DFT results

* CoNiGeSi (P21), (100) surface, 9.1 Å film: DFT-PBE work function 4.5 eV